DFT results

r2SCAN+rVV10 run on a-SiO₂ surface, F surface density 4.1 nm⁻², ligand transfer F* + GaCl3 → Cl* + GaFCl2, which hands Cl to a top Si atom (originally bonded to 3 O and 1 F), 1.45 nm² supercell (remark: this method missed its lab check on barriers; one patch of a glass that a learned potential made; the surface is metastable, as it has a lower form) finished: activation energy E_a, referenced to the adsorbed state = 1.23 eV, saddle-point energy relative to the separated reactants = 0.53 eV, E_TS − E_products(ads) = 0.64 eV, largest cumulative energy rise from any state to a later one on the reaction and desorption pathway = 1.62 eV
HSE06 on r2SCAN+rVV10 geometries run on antipolar Pbca phase of Hf₀.₅Zr₀.₅O₂ with Lu substituted on 6.25% of the cation sites and 1.56% of the O sites vacant for charge compensation, ε_xx = ε_yy = -2% referred to the polar phase's (111) plane, this phase's own lowest-energy orientation, one SQS realization, Hf₁₅Zr₁₅Lu₂O₆₃ (remark: not checked against measurements) finished: HOMO energy relative to the polar Pca2_1 film, anion-aligned = -0.08 eV, CBM relative to the polar Pca21 film's CBM, anion-aligned = -0.06 eV
PBEsol run on Mn-for-Ni substitution at the Σ5 (310)[001] STGB of fluorite NiSi₂, 0.92 nm² per solute atom (remark: not checked against measurements; the fracture surfaces are metastable; the cut leaves faces that lie above the crystal's plain ones) finished: free-surface minus interface segregation energy per solute atom (Rice-Wang, negative = embrittling), with the most stable site on either fracture surface = 0.24 eV
PBE0-D3(BJ) on r2SCAN+rVV10 geometries run on amorphous SnO₂ network, reaction Sn-O + H2O → Sn-OH + H-O of one molecule with one Sn-O bond, at a typical 2.04 Å bond making Sn–O–Sn angles of 109° and 133°, target Sn bonded to 7 O, leaving O to 3 Sn (remark: not checked against measurements; a learned potential made the glass; other bonds change too; the search is unsure in glasses with a metal) finished: encounter complex energy relative to the infinitely separated molecule and glass = 0.72 eV
HSE06 run on InGaZnO₄ (P2/m), O-O pair (Oᵢ–Oᵢ), ordered-cation model, N↑ − N↓ equivalent to 0 μB at q = 0 and 1 μB at q = -1, q = 0 not in its lowest-energy configuration but a metastable one (remark: a lower electronic state was found; it has rearranged away from the named sites; one charge is never the lowest (negative U); the pair isn't bound at some charges; one vibration describes it poorly; from an extrapolated curve; such barriers missed their lab check, and real ones can be far lower) finished: classical electron-capture energy barrier from the crossing of the configuration-coordinate curves, initial charge 0 = 1.04 eV, activation barrier for capture of an electron at charge 0, Marcus model = 0.53 eV, E_b (Marcus), hole capture, q = -1 = 0.10 eV
r2SCAN ΔSCF on r2SCAN+rVV10 geometries run on bare (-111) surface of monoclinic ZrO₂, N atom (in C2H6N; bonded to 2 C, and to Zr of the surface; N-C 1.43 to 1.45 Å, N-surface Zr 2.13 Å) of the adsorbed product of the step Hf(NMe2)3* → Hf(NMe2)2* + NMe2* (earlier: Hf(NMe2)4 dissociates at its bond to NMe2), coverage = 0.75/nm2 (remark: its lab check passed, but had no case like this; the product may have lower forms) finished: N 1s core ionization energy (relative to the vacuum level of the surface with no adsorbate, calibrated using one experimental peak) = 402.64 eV
rev-vdW-DF2 on r2SCAN+rVV10 geometries run on one Cl atom on free-standing graphene with a divacancy, at the transition state for passing through (remark: bonds of the sheet break open) finished: net magnetic moment = 1 Bohr magnetons
PBEsol run on diamond-cubic Ge (Fd-3m), F-C pair (Fᵢ–C_Ge), at the measured lattice, charge -1, C2v symmetry, local vibrational mode: the 2nd highest of 3 (remark: the cell may be too small) finished: harmonic mode frequency ω (64-site supercell, Brillouin zone sampled at one point) = 538 cm^-1